DFT results

When a surface Si atom (bonded to 2 O and 2 C; 1.8 Å below the surface's top heavy atom) of a-SiO<sub>2</sub> with CH<sub>3</sub> bonded to surface Si at 4.1 groups/nm² is calculated with r2SCAN+rVV10 (remark: one small patch, and a learned potential made the glass), the min. Si-O bond distance is 1.64 Å, the d<sub>max</sub>(Si–O) is 1.65 Å and the d_Si-C is 1.85 Å.